harmonic transition-state theory on rev-vdW-DF2 predicts that the surface reaction Si3H8_ad → SiH3SiH2SiH2_ad + H_ad on Si-terminated Mo3Si(110) in the presence of 17.0 coadsorbed O per nm² (slab cell with a surface area of 1.35 nm²) (remark: this method missed its lab check on clean surfaces' barriers; the surface itself rearranges; the layer rearranges into a lower form than its reference; an adsorbed state may be short-lived; it may split as it lands; the layer has a lower arrangement that the search missed; counts from the reactant's rearranged layer; the top may be too high, as its layer is in a higher form than the reactant's; the search may have missed a lower arrangement of the layer; may include a further rebuilding of the surface; a lower path, on which other bonds change too, may exist) has a log10 of the forward rate constant in s⁻¹ at 200 °C of 0.9, a log10 of the forward rate constant in s⁻¹ at 300 °C of 3.0 and a log10 of the forward rate constant in s⁻¹ at 400 °C of 4.4.
r²SCAN predicts that rutile GeO2 (P42/mnm) with W at 2.08% of the Ge positions and a dopant density of 7.5 × 10²⁰ /cm³ (periodic array of neutral dopants, undoped r2SCAN lattice, site symmetry mmm, no SOC) (remark: not checked against measurements; another form is close in energy, and other methods may prefer it; dopant states pin the Fermi level, so the carrier count is an estimate) has a calculated centre of gravity of the majority-spin impurity band in the band gap above the top of the valence band of 1.65 eV, a calculated E_bottom(in-gap impurity band, majority spin) − EV of 1.64 eV, a calculated energy from the top of the valence band to the top of the majority-spin impurity band within the bandgap of 1.65 eV, an in-gap impurity band filling (majority spin) of 100 %, a fraction of the majority-spin in-gap impurity band localized on W of 78 % and a projection of the spin-up (majority) in-gap impurity band onto the atoms adjacent to W of 6 %.
LAK on r2SCAN geometries predicts that an O atom (bonded to 3 Ga; 2.94 Å from the defect) at interstitial H (charge -1; as a hydroxyl; nearest metals Ga at 2.4 Å, Ga at 2.5 Å, Ga at 2.5 Å, Ga at 2.7 Å and Ga at 2.8 Å) in amorphous indium-gallium oxide (1:5 In:Ga) (remark: such values missed their lab check; a learned potential made the glass; metals trap two of the electrons, and in HSE06 such forms are almost never as stable as charge +1) has an oxygen-17 quadrupolar coupling C_Q of 4.88 MHz.
HSE06 on r2SCAN geometries gives an O atom (bonded to 1 In and 4 Zn; to 4 Zn without the defect; 2.82 Å from the defect) at an O vacancy (charge 0; the missing O was bonded to 2 In and 2 Zn; nearest metals Zn at 2.1 Å, Zn at 2.2 Å, In at 2.3 Å, In at 2.6 Å and Zn at 3.3 Å) in amorphous indium-zinc oxide (1:2 In:Zn) (remark: such values missed their lab check; a learned potential made the glass; the sign means little, as η is near 1) an oxygen-17 quadrupolar coupling C_Q of 2.45 MHz.
r2SCAN+rVV10 gives the reaction Ge-Se + CH3OH → Ge-OCH3 + H-Se of one molecule with one Ge-Se bond in GeSe (amorphous) (at one 2.42 Å bond picked as typical, with the attacked Ge bonded to 3 Se and 1 Ge, and the leaving Se to 2 Ge at an angle of 93° to the bond, with the molecule beside it, before it reacts) (remark: a learned potential made the glass) a distance of the departing selenium atom from the attacked germanium atom of 2.42 Å, a distance between the attacked Ge and the O of the molecule of 4.07 Å, a distance between the O of the molecule and the transferred H of 0.99 Å and a distance d(Se–H) between the leaving and transferred atoms of 4.50 Å.
LAK on r2SCAN geometries predicts that an O atom (bonded to 1 In and 2 Ga; 3.44 Å from the defect) at interstitial H (charge -1; as H on metal; nearest metals Ga at 1.6 Å, Ga at 2.1 Å, In at 3.1 Å, Ga at 3.3 Å and Ga at 3.4 Å) in non-crystalline In–Ga–Zn oxide with [In]:[Ga]:[Zn] = 1:4:1 (remark: such values missed their lab check; a learned potential made the glass; usually not the lowest form at this charge; includes a lasting rearrangement of the glass) has an oxygen-17 quadrupolar coupling C_Q of 4.81 MHz.
ωB97M-V/SMD//B3LYP-D4 predicts that the aqueous-phase oxidation of GeH2(SiH3)-SiH3 (a model cluster for SiGe) with H2O2 at the Ge-Si bond (multistep oxidation in 1 M etchant with 4 extra explicit solvent waters) (remark: this method missed its lab check; ωB97M-V's barriers for Ge and SiGe are far above those from measured etch rates) has a gas-phase electronic energy component of the Gibbs free energy of activation at 25 °C of 82.8 kJ/mol, an implicit solvation contribution to the free energy barrier at 25 °C of -14.3 kJ/mol, a ZPE correction to the activation free energy at 25 °C of -0.7 kJ/mol, a thermal contribution to the activation enthalpy (excluding zero-point energy) at 25 °C of -1.0 kJ/mol and an entropy term (-TΔS) of the free energy barrier at 25 °C of 53.2 kJ/mol.
TASK on r2SCAN+rVV10 geometries gives a polar Pca2_1 Hf0.5Zr0.5O2(001) slab between the Ti faces of two TiN(111) electrodes shorted together (thickness 8 cation planes, ordered alloy, rock-salt TiN strained to the film's in-plane lattice, abrupt single-domain, P relative to the cubic fluorite reference, Ta in place of the metal of the top interface's first electrode plane, P oriented toward the top interface) (remark: not checked against measurements) an out-of-plane internal field E_int in the film (positive if parallel to the polarization) of 2.5 MV/cm.
one-shot HSE06 on r2SCAN+rVV10 orbitals and geometries gives a free-standing (0001) film of 4 cation layers cut from hexagonal (P-3m1) La2O3 (indexed on a 3.9 × 3.9 × 6.1 Å cell, 2×2 cell, with 3 NH3 taken up on each face per 53 Å² cell) (remark: this method missed its lab check; sensitive to the arrangement of H; the k-mesh can miss a band edge) an ionisation potential from the bulk valence band maximum averaged over the two faces of 4.58 eV.
harmonic transition-state theory on RPBE//rev-vdW-DF2 gives the reaction Ni(CH2CHCH2)(Cp)* → Ni(CH2CCH2)(Cp)* + H* on Si-terminated NiSi2(111) precovered with 5.2 I per nm² (1.15 nm² cell) (remark: may be too fast, as any rise to the separated fragments isn't counted; the reactant is unbound in this method, so this means little) a log10 of the forward rate constant in s⁻¹ at 200 °C of 0.5, a log10 of the forward rate constant in s⁻¹ at 300 °C of 2.7 and a log10 of the forward rate constant in s⁻¹ at 400 °C of 4.2.
transition-state theory on r2SCAN+rVV10 predicts that Ag/m-HfO2(-111) (single adatom, clean surface) (remark: this method missed its lab check on barriers) has a hopping rate per path in the second easiest direction at 25 °C of 3.9e+06 s⁻¹, a hopping rate per path in the second easiest direction at 100 °C of 5.9e+07 s⁻¹, a hopping rate per path in the second easiest direction at 250 °C of 1.3e+09 s⁻¹ and a hopping rate per path in the second easiest direction at 400 °C of 7.3e+09 s⁻¹.
rev-vdW-DF2 gives the band of the Hf-N stretch of N bonded to two C and Hf (mixed with the rock of CH3 bonded to C; 2 modes per cell) at the reacting site after the step Si-H* + Hf(NEtMe)4 → Si-Hf(NEtMe)3* + HNEtMe on Si(111) with a full monolayer of H in on-top sites (1.2 nm² per periodic cell) (remark: not checked against measurements; the product may have lower forms) an infrared band strength per cell for out-of-plane polarisation of 0.0 km/mol.
r²SCAN gives a Ga atom (bonded to 4 O at 1.85 to 1.92 Å) in non-crystalline In–Ga–Zn oxide with [In]:[Ga]:[Zn] = 2:1:2 (undefected host, quenched structure no. 7) (remark: such values missed their lab check; a learned potential made the glass) a C_Q(⁷¹Ga) of 9.0 MHz and a quadrupolar asymmetry of 0.56.
rev-vdW-DF2 on r2SCAN+rVV10 geometries gives one N2 molecule in LaAlO3 (amorphous) (most stable site in a single supercell, center 2.17 Å from the nearest unperturbed host atom, shortest guest–host distance d(N–O) = 2.69 Å) (remark: not checked against measurements; a learned potential made the glass; bonds of the glass change; counted from a lower form of the glass) a dissolution energy (referenced to the free gas, negative if favorable) of 0.49 eV.
PBE0-D3(BJ)/SMD//B3LYP-D4 gives HF2⁻-mediated Si–Ge bond scission in the SiGe model cluster SiF3-Ge(GeH3)3 in water (1 M etchant, 3 more waters treated explicitly, associative channel) (remark: this method missed its lab check) a Gibbs free energy of the reactant complex relative to the separated reactants at 25 °C of 33.7 kJ/mol, a ΔG for forming the first intermediate, an adduct, from the separate reactants at 25 °C of -3.2 kJ/mol, a relative Gibbs energy of TS2 (Si-F formation and H transfer, 25 °C, separated reactants = 0) of 19.9 kJ/mol, a free energy of intermediate 2 (an adduct) with respect to the isolated reactants at 25 °C of -1.4 kJ/mol, a Gibbs free energy of intermediate 3 (bond cleaved, new group on the central atom) relative to the separated reactants at 25 °C of -6.2 kJ/mol and a Gibbs free energy of the product complex relative to the separated reactants at 25 °C of -96.1 kJ/mol.
HSE gives a Nb_Zr-V_O pair in monoclinic zirconium dioxide (P2_1/c, monoclinic) (charge 0, spin 1/2, on the O site with 4 Zr at a mean 2.21 Å, about C1 symmetry, nucleus: Zr with 6 O at 2.07 to 2.22 Å, 3.39 Å from the atom with the most spin) (remark: hardly checked against measurements for such a metal; the isotropic part lacks core polarization) a ⁹¹Zr anisotropic hyperfine coupling constant b (A∥ = a + 2b) of 1.72 MHz.